{"compound": "Ta2WTiSi4", "space_group": "Pmm2", "system": "neutral tantalum antisite on the titanium site, 32-site supercell", "method": "r2SCAN+rVV10", "D(E) averaged from about 0.4 eV below to about 0.4 eV above EF [states/eV per atom]": 0.419}
{"compound": "ordered Sb2S1.5Te1.5", "space_group": "C2/m", "method": "GGA-PBE", "remark": "doubtful: the gap is so narrow that the bands may be inverted", "hole conductivity effective mass (directional harmonic mean) [mₑ]": 0.184}
{"compound": "ordered Sn0.5Ge0.5C", "system": "2D sheet", "method": "PBE+SOC", "remark": "doubtful: it includes the strain energy of another functional's geometry", "mixing enthalpy ΔH_mix with respect to GeC and SnC in the same 2D structure [meV/atom]": 46.26}
{"compound": "SnSSe", "space_group": "P3m1", "system": "neutral tin self-interstitial, 24-site supercell", "method": "r2SCAN+rVV10", "maximum atomic displacement in the host lattice [Å]": 0.298}
{"compound": "Ta2NbP3", "space_group": "P-62m", "method": "GGA-PBEsol", "D(E) averaged from about 0.2 eV below to about 0.2 eV above EF [states/eV per atom]": 0.168, "Hill shear modulus [GPa]": 130.8, "VRH-averaged elastic modulus E [GPa]": 325.1, "elastic stiffness coefficient c11 [GPa]": 301.9, "elastic stiffness coefficient c12 [GPa]": 122.3, "elastic stiffness coefficient c13 [GPa]": 164.9}
{"compound": "ordered AlP0.5Sb0.5", "space_group": "R3m", "system": "neutral missing aluminum atom (next to 3 P and 1 Sb), relative to the pure elements, supercell of 28 atoms", "method": "LAK", "remark": "doubtful: it includes the strain energy of another functional's geometry", "ΔEf [eV]": 3.51}
{"compound": "LuRuB4", "space_group": "Pbam", "system": "carbon substituting for boron (site 1 of 4), x_C = 6.25%", "method": "GGA-PBE", "D(E) averaged from about 0.4 eV below to about 0.4 eV above EF [states/eV per atom]": 0.239}
{"compound": "yttrium oxide chloride(101) surface", "space_group": "P4/nmm", "system": "6.6 Å slab", "method": "HSE06@PBE", "valence band maximum below the vacuum level [eV]": 7.55}
{"compound": "PtIn2", "system": "slab cut parallel to the (111) plane, t ≈ 15 Å, outermost In atoms replaced with Ga", "method": "GGA-PBE", "D(E) averaged from about 0.2 eV below to about 0.2 eV above EF [states/eV per atom]": 0.434}
{"compound": "HfTiO4", "space_group": "P2/c", "method": "PBE0", "calculated band gap Eg [eV]": 5.27, "measured": "HfTiO4 (orthorhombic, Pbcn): optical gap 3.42 eV (film, as deposited, indirect allowed transition, XPS Hf:Ti 0.48:0.52, optical absorption)"}
{"compound": "NiSi2", "space_group": "Fm-3m", "system": "(110) surface, 11.4 Å film", "method": "r²SCAN", "work function Φ [eV]": 4.64, "measured": "NiSi2 (Fm-3m): work function 5.03 eV"}
{"compound": "2H delafossite copper indium oxide", "system": "neutral missing copper atom, 32-site supercell", "method": "GGA-PBEsol", "mean radial shift ⟨Δr⟩ of the defect's first neighbours (negative if inward) [Å]": 0.080, "maximum atomic displacement in the host lattice [Å]": 0.170}